Simulation summary

formula  symmetry  case  functional  remark  result
Ga3AsPN  No. 4  -  PW91  doubtful: it includes the strain energy of another functional's geometry  E_form -0.31 eV per atom
titanium vanadium silicide TiVSi4  No. 13  (001) surface plane, 5.8 Å film  DFT-PBE  doubtful: it includes the strain energy of another functional's geometry  surface formation energy 2.00 J/m²
niobium molybdenum oxide NbMoO4  No. 14  -  DFT-PBE  -  volume per atom 10.9 Å³ per atom
zirconium tin sulfide ZrSnS4  No. 10  nanosheet, 1 layer  r2SCAN+D3(BJ)  -  cleaving energy 0.30 J/m²